Computed values

[r2SCAN on r2SCAN+rVV10 geometries] clean Al(111), surface Al atom (bonded to 9 Al, and to Hf of the adsorbate; 0.1 Å above the adsorbate-free surface's top heavy atom; one of 2 alike) beside intact adsorbed Hf(NEtMe)4, adsorbed at a surface density of 0.69 × 10¹⁴ per cm²: net Bader charge of the aluminum atom in the ground state = -0.21 e, final-state partial charge on Al from Bader analysis, including the charge of the core hole = -1.55 e